orthorhombic PdLi2O2 [No. 71], (010) surface plane, 3.8 Å slab by PBEsol => E_vac − E_CBM 2.66 eV
tetragonal TiHfSr2O6 [No. 87], (100) surface plane, 5.7 Å slab by PBE => E_vac − E_CBM 1.75 eV
Bi2Sb2SeS3Te2, two-dimensional (2D) nanosheet by PBE => E_vac − E_CBM 4.75 eV
In2TeSe, sheet by revTPSS (remark: doubtful) => E_vac − E_CBM 4.25 eV
trigonal ordered Si0.5Ge0.25Sn0.25 [No. 156], (11-20) surface plane, H-terminated 4.0 Å slab by PBEsol => E_vac − E_CBM 2.95 eV
rhombohedral BiSnSbTe4 [No. 160], two-dimensional (2D) nanosheet, 1 ML by PBE (remark: doubtful) => E_vac − E_CBM 4.25 eV
monoclinic Sn3S2Se4 [No. 8], two-dimensional (2D) nanosheet, 2 layers thick by HSE06@PBE (remark: doubtful) => E_vac − E_CBM 4.96 eV
orthorhombic Mg6SiSnGe [No. 44], (100) surface plane, 9.2 Å slab by PBEsol => E_vac − E_CBM 3.45 eV
orthorhombic SnHfO4 [No. 65], (010) surface plane, 10.3 Å slab by PBEsol => E_vac − E_CBM 5.82 eV
NaBiCl4, sheet by HSE06@PBE => E_vac − E_CBM 4.38 eV
zinc-blende GaAs [No. 216], (110) surface plane, 16.3 Å slab by HSE06@PBE => E_vac − E_CBM 3.94 eV; vs measured: electron affinity = 4.07 eV (single crystal, (110) face, photoelectric threshold minus gap)
Bi3SbSe3Te3, two-dimensional (2D) nanosheet by RPBE (remark: doubtful) => E_vac − E_CBM 4.66 eV
stishovite (SiO2) [No. 136], (100) surface plane, 10.6 Å slab by LDA => E_vac − E_CBM 4.19 eV; vs measured: SiO2 (amorphous): electron affinity = 0.9 eV (298 K)
wurtzite CdSe, (11-20) surface plane, 4.3 Å slab by PBE => E_vac − E_CBM 3.70 eV; vs measured: CdSe (P63mc): electron affinity = 4.95 eV (approximate value)
rhombohedral Sb2S3 [No. 166], two-dimensional (2D) nanosheet, 2 layers thick by PBE+D3(BJ) => E_vac − E_CBM 5.11 eV
chalcopyrite InCuSe2, (110) surface plane, 4.1 Å slab by LDA => E_vac − E_CBM 4.30 eV; vs measured: InCuSe2 (chalcopyrite, I-42d): electron affinity = 4.58 eV (300 K)